Calculated properties

formula & symmetry & case & method & result \\
\hline
CsICl6 & R-3 & - & r2SCAN meta-GGA & onset energy of strong light absorption (abs. coeff. 10/μm) 2.721 eV; reflectivity at 589 nm 19.13 %; n at 589 nm 2.555; extinction coefficient k at 589 nm 0.000; n at 193 nm 0.936; extinction coefficient k at 193 nm 0.000 \\
Cr4Co2CAs & P-3m1, No. 164 & fixed Cr4Zn2CAs cell & AM05 & magnetization M 0.00 μB per atom \\
C16H11ITe & P1, No. 1 & - & rVV10 & calculated lowest direct bandgap 0.841 eV \\
Cu2SnSiP4 & Aem2, No. 39 & - & PET-OMAD-S (machine-learned potential) & S-wave velocity of the polycrystalline material 2.196 km s⁻¹; Debye temperature (elastic) 277.0 K \\